Computed values

- Pt3Se (Cmcm), at 12 GPa: DFT-r2SCAN longest distance from Se to its first shell of neighbours 2.983 Å, change in volume -7.667 %
- C2N2Se (Cmce), at 4 GPa: r²SCAN+D3(BJ) longest distance from Se to its first shell of neighbours 1.845 Å, change in volume -19.03 %
- Sc4AsSe3 (Cmmm): DFT-r2SCAN longest distance from Se to its first shell of neighbours 2.825 Å
- Rb₂Ag₂ZrSe₄ (C222), at a pressure of 2 GPa: DFT-HSE06 longest distance from Se to its first shell of neighbours 2.659 Å, change in volume -7.721 %
- Se (C2/c), at 8 GPa: rev-vdW-DF2 longest distance from Se to its first shell of neighbours 2.606 Å, change in volume -26.13 %
- SiMnSe₄ (C2/m), +1% isotropic strain within the (100) plane: rVV10 longest distance from Se to its first shell of neighbours 2.520 Å, strain normal to the (100) plane -1.319 %
- AgSe₂O₅ (C2/c), -4.5% isotropic strain within the (001) plane: r²SCAN+D3(BJ) longest distance from Se to its first shell of neighbours 1.835 Å, strain normal to the (001) plane 6.097 %
- Ge4SeTe3 (Pmc21), +1.5% biaxial strain in the (001) plane: r²SCAN+rVV10 longest distance from Se to its first shell of neighbours 2.671 Å, strain normal to the (001) plane 0.091 %
- alpha-germanium monoselenide (Pnma), +0.75% [010] uniaxial strain: r²SCAN+rVV10 longest distance from Se to its first shell of neighbours 2.569 Å, mean transverse strain -0.356 %
- Sn₄Se₃Te (Cmmm): DFT-r2SCAN longest distance from Se to its first shell of neighbours 3.055 Å
- CaBiSe₂Br (C2/m), +0.75% isotropic strain within the (001) plane: DFT-r2SCAN longest distance from Se to its first shell of neighbours 3.187 Å, strain normal to the (001) plane -0.410 %
- LaAlTeSe (Pm), -1.5% uniaxial strain along [010]: DFT-HSE06 longest distance from Se to its first shell of neighbours 2.575 Å, mean transverse strain 0.477 %